Simulation summary

Formula, Case, Theory, Remark, Result
Ti on Ga's site near the interface of amorphous Al2O3 on amorphous InGaZnO4, "0.5 Å into the amorphous InGaZnO4 from interface 2, at a site bonded to 5 O", HSE06, one site in one model; one charge is only metastable; the glass itself may hold the carrier; includes rebonding, "charge transition level above the a-InGaZnO₄ VBM for 0 → +1, at the fixed geometry of the initial charge state 2.10 eV; relaxation energy after the vertical transition from charge 0 to +1 1.40 eV; total mass-weighted displacement, +1/0 8.7 amu^½ Å"
interstitial O near the a-SiO₂/a-InGaZnO₄ interface in structure model 2, "6.3 Å into the amorphous InGaZnO4 from interface 2, bonded to 1 Ga + 1 In + 1 Zn at charge +2, bonded to 1 Ga + 1 In + 1 Zn at charge -2", HSE06, one site in one model; a metastable level; the defect moves or rebonds away from this site; not converged with the cell's size; its depth differs with its charge; this method missed its lab check, "charge transition level above the a-InGaZnO₄ VBM for -1 → -2, at the fixed geometry of the initial charge state 3.08 eV; relaxation energy after the vertical transition from charge -1 to -2 1.71 eV; charge transition level above the a-InGaZnO₄ VBM for -2 → -1, at the fixed geometry of the initial charge state 0.41 eV; relaxation energy after the vertical transition from charge -2 to -1 0.96 eV; total mass-weighted displacement, -1/-2 4.0 amu^½ Å"